DFT results

Formula	Symmetry	System	Method	Remark	Result
AgMoO3	Pm-3m	neutral O vacancy, O-rich	r2SCAN	-	formation enthalpy 4.4 eV
Pm2O3	P-3m1, #164	-	HSE06	4f levels left out	calculated bandgap energy 5.3 eV
Ag2Te2S	C2/m, #12	-	r2SCAN+rVV10	-	crystallographic density D_x 6.25 g cm⁻³; energy above the lowest-energy combination of other phases 72 meV/atom; cohesive energy E_c 2.88 eV/atom; D(E_F) 0.38 per eV per atom
Mg3Zn16AlO(OH)20F19	P1, #1	(010) facet	r2SCAN	-	γ_surf 0.8 J/m²
LuCuZnSe3	R3m, #160	-	DD-RSH-CAM with spin-orbit coupling	-	calculated bandgap energy 2.1 eV
Ba2AcZr3AsO8	Pmma	-	G0W0 with spin-orbit coupling	-	calculated bandgap energy 2.0 eV
Ca7Pb2Ge7F48	R3, #146	-	derived from HSE06, and from the study of self-trapping (r2SCAN, with the carrier's self-interaction removed)	-	calculated E_g − STH level depth 0.48 eV
NaSr6O6F	R-3, #148	-	r2SCAN	-	crystallographic density D_x 4.65 g cm⁻³; energy above the lowest-energy combination of other phases 60 meV/atom; cohesive energy E_c 5.04 eV/atom
LaTiSbO6	P2/m, #10	-	r2SCAN	-	crystallographic density D_x 5.47 g cm⁻³; energy above the lowest-energy combination of other phases -20 meV/atom; cohesive energy E_c 5.98 eV/atom
Ba6Mg20In3	Imm2, #44	-	r2SCAN	-	bulk modulus B_0 29 GPa
CaTh2N3	P-3m1	-	r2SCAN+rVV10	-	crystallographic density D_x 8.98 g cm⁻³; energy above the lowest-energy combination of other phases 29 meV/atom; cohesive energy E_c 6.56 eV/atom; D(E_F) 0.26 per eV per atom
Ag2FeCrSe4	R3m, #160	-	r2SCAN	-	bulk modulus B_0 66 GPa